Compound  Space group  System  Method  Softest optical mode frequency at q = 0 (negative if unstable) [cm^-1]
tetragonal rutile tin(IV) oxide  -  -  LAK  128.8
Pt8In2Sb  P4/mmm  -  PET-OMAD-S (machine-learned potential)  49.85
PtCuAl2  P4/mmm  -  PET-OMat-S (machine-learned potential)  93.29
BaSc2ZrO6  R32  -  MACE-MPA-0 (machine-learned potential)  -246.9
1T-titanium(IV) telluride  P-3m1  -  rev-vdW-DF2  99.04
MoRuSi  F-43m  -  PET-OMat-S (machine-learned potential)  232.2
TaSrSe2  P-6m2  -  PBEsol  -46.33
InGaPAs  R3m  biaxially strained by +1% in the (0001) plane  PET-OMat-S (machine-learned potential)  53.41
HgZnSeTe  Pmm2  -  SevenNet-l3i5 (machine-learned potential)  30.82
WSnS4  P-6m2  -  SevenNet-l3i5+D3(BJ) (machine-learned potential)  27.87
GaAl2Sb3  P3m1  +0.8% biaxial strain in the (10-10) plane  PET-OMAD-S+D3(BJ) (machine-learned potential)  42.67
C15 CaPd2  Fd-3m  P = 12 GPa  MACE-MPA-0 (machine-learned potential)  68.62
Cu2ZnPbS4  Pmn21  -  PET-OMAD-S (machine-learned potential)  44.77
B2NP  P-6m2  -  PBE+D3(BJ)  -209.8
In2Al2AsSb3  Pmm2  -0.8% biaxial strain in the (100) plane  PET-OMAD-S (machine-learned potential)  40.90
SrZrGe2Si2  Imm2  -  PET-OMAD-S (machine-learned potential)  32.43
hcp elemental ruthenium  P6_3/mmc  P = 6 GPa  PBEsol  201.1
TiTaRuCo5  Pmm2  -  MACE-MPA-0 (machine-learned potential)  99.14
HfMoN2  P-6m2  biaxially strained by +2% in the (0001) plane  PET-MAD-S 1.6 (machine-learned potential)  110.8
Sn2GePb  P-4m2  -  r2SCAN  27.27
WPt  P4/mmm  -1.5% uniaxial strain along [110]  PBE  98.93
NbSe2  -  sheet, +1.5% uniaxial strain in its plane, at right angles to a shortest lattice vector, other dimensions held  MACE-MPA-0 (machine-learned potential)  110.0
W3AlC2  P6_3/mmc  -  PET-OMat-S (machine-learned potential)  38.24
Ga5InN6  R3  -  r2SCAN  125.6